DFT results

* Ti₄Rh₃ (No. 148): DFT-r2SCAN G 36 GPa, E-modulus 102 GPa
* Bi₅S₇ (No. 12), face: (2 0 -1): r2SCAN, with faces that a learned potential relaxed and DFT didn't formation energy of a 5 nm nanoparticle from MLIP-relaxed slabs (no DFT relaxation) -0.264 eV/atom